Calculated properties

A recoiling O atom in InGaZnO4 (layered, Ga/Zn-ordered structure, axes b < a < c, bonded to 3 In and 1 Zn, 182-atom cell at 0 K, kicked along [-0.74 1 -0.52], 51° from pointing at a bonded neighbour, on a line that passes 0.7 Å from the Ga atom 3.8 Å ahead, one trajectory after a recoil of 17.2 eV) was studied in DFT (r2SCAN) (remark: not checked against measurements; may depend on the k-points and the cell's size), where its energy stored in the relaxed damage equals 5.89 eV. Within r2SCAN+rVV10, one H2O molecule in amorphous GeSe2 (at one cell's bottleneck, centred 2.38 Å from the nearest atom of the undisturbed glass, closest contact H to Se 2.55 Å, at the transition state) (remark: a learned potential made the glass) is found to have a Bader charge of the molecule of -0.04 e, a longest bond length in the molecule of 0.971 Å, a largest displacement of an atom of the glass of 1.12 Å and a strain energy of the glass of 0.23 eV. the reactant complex of the gas-phase protolysis VCl4 + H2O2 → V(OOH)Cl3 + HCl (doublet) was studied in ωB97M-V//ωB97X-D3(BJ) (remark: not checked against measurements), where its enthalpy at 298 K relative to the separated reactants equals -34.3 kJ/mol. 3C-SiC (F-43m) with Be on 3.12% of the C sites (1.5×10²¹ cm⁻³) (periodic array of neutral dopants, at the undoped r2SCAN lattice, site symmetry -42m, no spin-orbit coupling) was studied in HSE06 on r2SCAN geometries (remark: not checked against measurements; another form is close in energy, and other methods may prefer it; the valence band edge is ill-defined), where its calculated mean energy of the third-lowest minority-spin Be p level in the gap (above the valence band edge) equals 2.19 eV, its calculated bottom of the third-lowest minority-spin Be p level in the gap (above the valence band edge) equals 2.19 eV, its calculated top of the third-lowest minority-spin Be p level in the gap (above the valence band edge) equals 2.19 eV, its filling of the third-lowest minority-spin Be p level in the gap equals 0.0 % and its share on Be of the third-lowest minority-spin Be p level in the gap equals 26 %. Within RPBE//r2SCAN+rVV10, the etch step *OH + *OH → *O + H2O(g) (H2O forming from OH and a neighbouring OH; once the site has reacted with 2 HF) on clean (001) face of ZrO₂ in the monoclinic phase (simulation cell of 1.07 nm²) (remark: not checked against measurements; the initial surface may have a lower form; the surface is metastable, as it has a lower form) is found to have a reaction energy (to the separated products) of 1.54 eV and a reaction energy (to the adsorbed products, before desorption) of 0.70 eV. The etch step (*Ge)(*GeH)2GeH + HCl(g) → (*GeH)2GeHCl + *GeH (HCl breaking the Ge-Ge back bond) on Ge(110), with one H on each top Ge atom (1.36 nm² cell) was studied in HSE06-D3(BJ)//r2SCAN+rVV10 (remark: not checked against measurements), where its adsorption energy before reaction (negative if bound) equals -0.18 eV and its reaction energy (from the separated reactants to the product) equals 0.00 eV. The etch step *ReBr3 + *Br → ReBr4(g) (the Re is an adatom, and takes Br from the terrace) on Re(0001) with 3.8×10¹⁴ Br/cm² on its terrace (surface area of 1.05 nm² per cell) was studied in rev-vdW-DF2//r2SCAN+rVV10 (remark: not checked against measurements; other bonds change too; the open-shell product is less sure), where its overall barrier (largest rise from any state to a later one, desorption included) equals 6.40 eV. The ligand transfer F* + SnCl4 → Cl* + SnFCl3, which hands Cl to a top Al atom (originally bonded to 3 O and 3 F) on fluorinated α-Al₂O₃ (0001) surface with an F coverage of 15.3 nm⁻² (surface area of 1.37 nm² per cell) was studied in HSE06-D3(BJ)//r2SCAN+rVV10 (remark: r2SCAN+rVV10 missed its lab check on barriers; a lower path may exist; a surface atom is also pulled from its site), where its activation barrier (from the adsorbed state) equals 2.80 eV, its transition-state energy (relative to the separated reactants) equals 2.29 eV and its reverse barrier (from an intermediate) equals 0.22 eV. The band of the antisymmetric C-H stretch of CH3 bonded to N (2 modes per cell) at the reacting site after the step SiMe3* → SiMe2* + Me* (earlier: SiMe3(NMe2) dissociates at its bond to NMe2) on bare (111)-oriented Ir (in-plane cell area of 1.0 nm²) was studied in DFT-PBEsol (remark: such values missed their lab check in r2SCAN+rVV10; the product may have lower forms), where its harmonic wavenumber (intensity-weighted mean) equals 2995 cm-1. Within DFT (r2SCAN), an O atom (bonded to 2 In and 1 Zn; 3.86 Å from the defect) at an O vacancy (charge 0; the missing O was bonded to 1 In, 1 Ga and 2 Zn; nearest metals Ga at 1.5 Å, Zn at 1.7 Å, Zn at 2.1 Å, In at 2.4 Å and Zn at 3.4 Å) in amorphous In-Ga-Zn-O (In:Ga:Zn = 4:2:3) (remark: such values missed their lab check; a learned potential made the glass) is found to have a quadrupole coupling C_Q of ¹⁷O of 5.85 MHz and a field-gradient asymmetry η of 0.48. the aqueous cleavage of the Si-O bond of Si(OH)2F-OH by HO2⁻ (keeping its O-O bond) (associative attack at 1 molar etchant, with 3 more water molecules included explicitly) was studied in r2SCAN-D4/SMD//B3LYP-D4 (remark: this method missed its lab check), where its Gibbs energy barrier at 25 °C (largest rise from the reactants or any minimum reached first) equals 54.6 kJ/mol and its log10 of the Eyring rate per bond in s⁻¹ (25 °C, 1 mol/L of etchant) equals 3.2. Within RPBE ΔSCF on r2SCAN+rVV10 geometries, a surface Rh atom (bonded to 9 Rh, and to O of the adsorbate; 0.1 Å above the adsorbate-free surface's top heavy atom) beside reacted WOCl4 (split into Cl2OW (on Rh) and 2 × Cl (on Rh)) on adsorbate-free Rh (111) facet (adsorbed at a surface density of 1.01 × 10¹⁴ per cm²) (remark: its lab check passed, but had no case like this; other products may be lower) is found to have a core-level Rh 3d5/2 binding energy (from the Fermi level, calibrated to one measured line) of 306.90 eV and a core-level Rh 3d5/2 binding-energy shift (relative to the substrate's own line) of -0.32 eV. Within rev-vdW-DF2//r2SCAN+rVV10, CO adsorbate on Si(111) with a complete Si–F termination layer (associative (non-dissociative) adsorption at 0.87 nm⁻²) (remark: not checked against measurements; an idealized termination) is found to have an adsorption energy (negative if bound) of -0.07 eV. Within r2SCAN+rVV10, near-interface V_O, amorphous Al₂O₃ on 1L MoS₂ (layer: amorphous Al₂O₃, distance from interface 1: 3.7 Å, bonded atoms: 3 Al) (remark: one site in one model; includes a wider rearrangement of the stack; the defect moves or rebonds away from this site; not converged with the cell's size; a lower structure may be missing; the same calculation in HSE06 missed its lab check) is found to have an effective correlation energy U (charge +1) of -1.35 eV. A gain peak (mostly the Si-H stretch of SiH bonded to Ge and two Si) in the infrared difference spectrum (after less before, reacting groups only, field normal to the surface, 20 cm-1 line width) of the step SiH2Cl2(g) → SiHCl2* + H* (at the two atoms of one dimer (bare Si and bare Si)) on clean Si₀.₇₅Ge₀.₂₅(001) (2 × 1) (in-plane cell area of 2.4 nm²) was studied in r2SCAN+rVV10 (remark: not checked against measurements; the product may have lower forms), where its infrared intensity gained (per cell, as that of one line of the same height) equals 9.7 km/mol. An O atom (bonded to H and O, and to Zn of the surface; donating an H bond to O; one of 2 alike) of intact adsorbed H2O2 on ZnO(0001) (wurtzite, hydroxylated, 5.6 bridging OH/nm²) (adsorbed at a surface density of 0.92 × 10¹⁴ per cm²) was studied in r2SCAN ΔSCF on r2SCAN+rVV10 geometries (remark: the slab has an unscreened polarization field; the slab's own field lowers the top's lines by roughly 0.2 eV against the substrate's; at best metastable, as a reacted form is lower; a bond of the surface opens; less sure, as electrons probably drifted into a level that the hole pulls down), where its core-level O 1s binding energy (from the vacuum level of the adsorbate-free surface, calibrated to one measured line) equals 535.81 eV and its core-level O 1s binding-energy shift (relative to the substrate's own line) equals 2.53 eV.